Calculated properties

Task: estimate the r2SCAN+rVV10 result for C18H9N5 in No. 2.
Answer: ⟨V_Bader⟩(C) 9.8 Å3, ⟨V_Bader⟩(H) 5.4 Å3 and ⟨V_Bader⟩(N) 19.6 Å3

Q: What does r2SCAN give for LaScPt2Zn in No. 119?
A: The ⟨V_Bader⟩(La) is 21.6 Å3, the ⟨V_Bader⟩(Sc) is 11.1 Å3, the ⟨V_Bader⟩(Pt) is 27.5 Å3 and the ⟨V_Bader⟩(Zn) is 16.4 Å3.